According to r2SCAN meta-GGA, Rb4ZnHgCl8 (space group Pm) has a calculated density of 3.280 g/cm^3, an average nearest-neighbor distance ⟨d_NN⟩ of 2.642 Å, a lattice constant a of 7.139 Å, a b-axis lattice constant of 7.227 Å, a lattice parameter c of 9.291 Å and an interaxial angle β in the conventional cell of 109.7 °.
According to r2SCAN meta-GGA, Ti2CN (space group P3m1) has a calculated density of 5.135 g/cm^3, an average nearest-neighbor distance ⟨d_NN⟩ of 2.128 Å, a lattice constant a of 3.030 Å and a lattice parameter c of 14.85 Å.
At the DFT (PBEsol) level, Er (space group Fm-3m) (+1.6% uniaxial strain along [001]) shows a calculated density of 9.129 g/cm^3, an average nearest-neighbor distance ⟨d_NN⟩ of 3.479 Å, a shortest bond length from Er to its first coordination sphere of 3.479 Å, a longest Er bond length in the first coordination shell of 3.517 Å and a mean strain normal to the load axis of -0.606 %. Experimentally, unstrained Er (hcp, P63/mmc) has a density of 9.045 g/cm³.
According to DFT (PBEsol), TiSiO4 (space group I41md) has a calculated density of 4.267 g/cm^3, an average nearest-neighbor distance ⟨d_NN⟩ of 1.790 Å, a lattice constant a of 6.178 Å, a lattice parameter c of 5.708 Å and an average nearest-neighbor distance at the 6-coordinate Ti site of 1.938 Å.
According to DFT (PBE), 2H-AlP has a calculated density of 2.307 g/cm^3, an average nearest-neighbor distance ⟨d_NN⟩ of 2.381 Å, a lattice constant a of 3.886 Å, a lattice parameter c of 6.380 Å and an average nearest-neighbor distance at the 4-coordinate P site of 2.384 Å. Experimentally, AlP (cubic, F-43m) has a density of 2.4 g/cm³ (300 K).
According to DFT (PBEsol), Sn8AuCo (space group C222) has a calculated density of 8.648 g/cm^3, an average nearest-neighbor distance ⟨d_NN⟩ of 2.685 Å, a lattice constant a of 6.407 Å, a b-axis lattice constant of 11.31 Å, a lattice parameter c of 6.389 Å and an average nearest-neighbor distance at the 8-coordinate Co site of 2.668 Å.
At the DFT (PBE) level, Sr2TaSnO6 (space group C2/m) shows a calculated density of 6.597 g/cm^3, an average nearest-neighbor distance ⟨d_NN⟩ of 2.134 Å, a lattice constant a of 10.10 Å, a b-axis lattice constant of 5.864 Å, a lattice parameter c of 5.917 Å and an interaxial angle β in the conventional cell of 124.9 °.
According to DFT (PBEsol), AgCo3 (space group P-6m2) has a calculated density of 9.809 g/cm^3, an average nearest-neighbor distance ⟨d_NN⟩ of 2.445 Å, a lattice constant a of 2.581 Å, a lattice parameter c of 8.351 Å and an average nearest-neighbor distance at the 12-coordinate Ag site of 2.659 Å.